Simulation summary

* α-cristobalite SiO$_{2}$(101) surface with 4.9 single silanol groups per nm², O atom (in C8H23OSb2Si2; bonded to C and Sb; accepting an H bond from O) of the adsorbed product of the step O-Sb(OEt)2* + Sb(SiMe3)3 → O-Sb(OEt)(Sb(SiMe3)2)* + SiMe3(OEt) (earlier: Sb(OEt)3 binds at O-H and loses OEt as EtOH), at a coverage of 0.61/nm²: r2SCAN+rVV10 (remark: the product may have lower forms) bonded O–C distance 1.44 Å, bonded O–Sb distance 1.99 Å, acceptor···H separation in the H bond accepted from O–H 1.68 Å, height z (z = 0 at the top heavy atom of the adsorbate-free surface) 1.6 Å
* fluorinated monoclinic HfO$_{2}$($\bar{1}$11) surface (18.3 F/nm²), O atom (bonded to C, and to Hf of the surface) of intact adsorbed CF3COOH, at a coverage of 0.76/nm²: r2SCAN+rVV10 (remark: the surface is metastable, as it has a lower form; a bond of the surface opens) bonded O–C distance 1.23 Å, bond length between adsorbate O and surface Hf 2.24 Å, height z (z = 0 at the top heavy atom of the adsorbate-free surface) 0.0 Å